rev-vdW-DF2 gives HI on EtCp-precovered Ru(0001) (1.9 EtCp/nm²) (A = 1.59 nm²) (remark: this method missed its lab check on clean surfaces; an adsorbed state may be short-lived; the clean surface's cell may differ in width) an E_ads − E_ads(clean surface), positive if weaker of 0.09 eV.
r2SCAN+rVV10//rev-vdW-DF2 gives MoO2Br2 adsorbed on Si-terminated Mo3Si(110) precovered with 8.9 Si per nm² (1.35 nm² cell) (remark: the same calculation in rev-vdW-DF2 missed its lab check on clean surfaces; it may split as it lands) an E_ads − E_ads(clean surface), positive if weaker of 0.52 eV.
RPBE//rev-vdW-DF2 gives MoH2Cp2 adsorbed on Mo(110) precovered with 1.7 (Cp) per nm² (A = 1.75 nm²) (remark: the same calculation in rev-vdW-DF2 missed its lab check on clean surfaces; an adsorbate's ring lies on the surface, and has nearly left its metal; an adsorbed state may be short-lived; it may split as it lands) an E_ads − E_ads(clean surface), positive if weaker of 1.03 eV.
r2SCAN+rVV10//rev-vdW-DF2 predicts that Al(CH3CH(CH2)CH3)3 adsorbed on Al/Ni-terminated NiAl(110) precovered with 3.0 (EtCp) per nm² (A = 1.64 nm²) (remark: the same calculation in rev-vdW-DF2 missed its lab check on clean surfaces; an adsorbed state may be short-lived; it binds differently on the clean surface) has an E_ads − E_ads(clean surface), positive if weaker of 0.43 eV.